Calculated properties

formula, symmetry, case, method, remark, result
Hf5In3, No. 193, "W on the Hf site (W_Hf) (8-fold site), 1 in 20", DFT-HSE06, -, N(E) within ~0.4 eV of E_F 0.546 states/eV per atom
Mg4In3, P63/m, "Si substituting for In, 16.7% Si", vdW-DF-C09, -, N(E) within ~0.4 eV of E_F 0.419 states/eV per atom
Co3Sn4, No. 166, "neutral Sn vacancy defect (Vac_Sn) (6-fold site), 28-atom cell", DFT-PBEsol, -, N(E) within ~0.4 eV of E_F 0.948 states/eV per atom; spin polarisation in the vicinity of the Fermi level -16.09 %; net spin magnetization integrated over the cell 3.587 Bohr magnetons; largest local magnetic moment (spin contribution) 0.908 Bohr magnetons
BaGe6Ir4, No. 121, "neutral Ir vacancy defect (Vac_Ir), 33-atom cell", DFT-HSE06, -, N(E) within ~0.4 eV of E_F 0.213 states/eV per atom
AlC2Nb2W, No. 186, "neutral Al on the W site (Al_W), 48-atom cell", DFT-PBEsol, -, N(E) within ~0.4 eV of E_F 0.356 states/eV per atom
InGa3As3Sb, R3m, "neutral Sb vacancy, 32-atom cell", r²SCAN+D3(BJ)-ATM, -, N(E) within ~0.4 eV of E_F 0.116 states/eV per atom
As3TeY4, No. 194, "Cl on the Te site (Cl_Te), 1 in 6", DFT-r2SCAN, -, N(E) within ~0.4 eV of E_F 0.283 states/eV per atom
A15 Cr3Rh, -, "Y on the Rh site (Y_Rh), 12.5% Y", DFT-PBEsol, -, N(E) within ~0.4 eV of E_F 1.346 states/eV per atom
Au4Ge3MgSr2, No. 21, -, HSE12s, -, N(E) within ~0.4 eV of E_F 0.349 states/eV per atom
NbRh, Pmma, "Ag substituting for Nb (site 1 of 2), 1 in 12", DFT-PBEsol, -, N(E) within ~0.4 eV of E_F 0.845 states/eV per atom
Nb8Al, Fmmm, "neutral Nb vacancy (next to 1 Al and 13 Nb), 36-atom cell", SG4, -, N(E) within ~0.4 eV of E_F 1.102 states/eV per atom
Ag3Al4AuSr2, No. 115, "neutral He at an interstitial site (He_i), 30-atom cell", DFT-r2SCAN, -, N(E) within ~0.4 eV of E_F 0.428 states/eV per atom
GeNi5PtSi5, No. 6, "neutral Ni vacancy defect (Vac_Ni) (site 1 of 5), 24-atom cell", DFT-HSE06, -, N(E) within ~0.4 eV of E_F 0.215 states/eV per atom
AuCuSn2, No. 2, "Sb on the Sn site (Sb_Sn) (site 3 of 3), 1 in 12", DFT-r2SCAN, -, N(E) within ~0.4 eV of E_F 0.357 states/eV per atom
SrZnSi, P-6m2, -, r²SCAN+D3(BJ), -, N(E) within ~0.4 eV of E_F 0.305 states/eV per atom
ScHfN2, P63/mmc, "O substituting for N, 1 in 16", DFT-r2SCAN, -, N(E) within ~0.4 eV of E_F 0.282 states/eV per atom
MoIr7, Fm-3m, "neutral Ir vacancy (next to 10 Ir and 2 Mo), 32-atom cell", DFT-HSE06, -, N(E) within ~0.4 eV of E_F 0.612 states/eV per atom
GaRhZn2, No. 123, -, DFT-r2SCAN, -, N(E) within ~0.4 eV of E_F 0.373 states/eV per atom
CaIr2Si, No. 141, -, GAM, -, N(E) within ~0.4 eV of E_F 0.484 states/eV per atom
CuLaPdSb2, No. 129, "neutral Cu on the Sb site (Cu_Sb) (4-fold site), 40-atom cell", DFT-PBEsol, -, N(E) within ~0.4 eV of E_F 0.417 states/eV per atom
CHf3N3Zr3, No. 1, "Ta on the Zr site (Ta_Zr) (next to 2 C and 4 N), 1 in 9", DFT-HSE06, "doubtful: the cells may differ in a second way, such as a distortion that only some of them made, so their differences needn't come from the stated change", N(E) within ~0.4 eV of E_F 0.469 states/eV per atom
RuNbO4, P-421m, "N substituting for O (next to 1 Nb and 2 Ru), 1 in 16", DFT-r2SCAN, -, N(E) within ~0.4 eV of E_F 0.310 states/eV per atom
Fe9Ni2Pt, No. 123, "neutral Fe vacancy defect (Vac_Fe) (next to 4 Fe and 4 Ni), 24-atom cell", DFT-r2SCAN, -, N(E) within ~0.4 eV of E_F 0.700 states/eV per atom; spin polarisation in the vicinity of the Fermi level -62.04 %; net spin magnetization integrated over the cell 51.58 Bohr magnetons; largest local magnetic moment (spin contribution) 2.964 Bohr magnetons
TiMoTe4, P-3m1, "Bi substituting for Te (site 1 of 4), 1 in 24", DFT-HSE06, -, N(E) within ~0.4 eV of E_F 0.213 states/eV per atom